When rhombohedral HfS<sub>2</sub> [R-3m, #166] is calculated with r2SCAN meta-GGA, the hole Fröhlich coupling constant is 1.8 and the Frohlich parameter (electron) is 1.4.

When hexagonal CuGeSe<sub>7</sub>Y<sub>3</sub> [P6<sub>3</sub>, #173] is calculated with r2SCAN meta-GGA, the hole Fröhlich coupling constant is 1.3 and the Frohlich parameter (electron) is 0.95.

When triclinic NaP<sub>2</sub>S<sub>6</sub>Y [P-1, #2] is calculated with r2SCAN meta-GGA, the hole Fröhlich coupling constant is 3.4 and the Frohlich parameter (electron) is 2.6.